Calculated properties

1. SiF₂(CH₃)₂* dissociation into SiF₂CH₃* and CH₃* on Ru(0001): rev-vdW-DF2 (remark: not checked against measurements) reaction energy (each species adsorbed separately) -0.82 eV
2. Cu (111), bare, reaction Et2S → C2H5S* + C2H5* (Et2S = diethyl sulfide), 0.88 nm² periodic slab model: RPBE//r2SCAN+rVV10 (remark: not checked against measurements) reaction energy (from the separated reactants to the adsorbed products, with the surface annealed) 0.66 eV
3. dissociation step *Al(CH₃)F₂ → *AlF₂ + *CH₃ on the (110) facet of NiAl terminated by both Al and Ni: RPBE//rev-vdW-DF2 (remark: this method puts whole depositions too far uphill) reaction energy (each species adsorbed separately) 0.78 eV
4. amorphous SiO₂ surface with an OH density of 4.1 nm⁻², reaction O-H* + Mo(PhEt)2 → O-Mo(PhEt)(PhEt·H)* (Mo(PhEt)2 = bis(ethylbenzene)molybdenum) at a full inhibitor layer of bis(dimethylamino)dimethylsilane (bound by SiMe2(NMe2)2 + H* → SiC4H12N* + C2H7N; 2.1 per nm²), less one molecule per cell,, 1.45 nm² periodic slab model: HSE06-D3(BJ)//r2SCAN+rVV10 (remark: not checked against measurements; one patch of a glass that a learned potential made; the reference layer relaxed to a lower form; the slab has a lower form) reaction energy (from the separated reactants to the adsorbed products) -0.02 eV
5. decomposition of surface-bound SiBr₃ to surface-bound SiBr₂ and bromine adatom on Mo(110): optB88-vdW//rev-vdW-DF2 (remark: not checked against measurements) reaction energy (each species adsorbed separately) -1.82 eV
6. SiF₂(CH₃)₂* dissociation into SiF₂CH₃* and CH₃* on W(110): RPBE//rev-vdW-DF2 (remark: not checked against measurements) reaction energy (each species adsorbed separately) -0.64 eV
7. dissociation of BOC(CF₃)(CHC(CF₃)(O))* into hfac* and B* on Rh(111), hfac: hexafluoroacetylacetonate: r2SCAN+rVV10//rev-vdW-DF2 (remark: not checked against measurements; the slab's lower magnetic state isn't used) reaction energy (each species adsorbed separately) 0.79 eV
8. reaction Ir(acac)(CO)2* + O* → Ir(CO)2* + CH3C(O)2CHC(CH3)O* on Ir(111), acac: acetylacetonate: rev-vdW-DF2 (remark: this method puts whole depositions too far uphill) reaction energy (each species adsorbed separately) 0.51 eV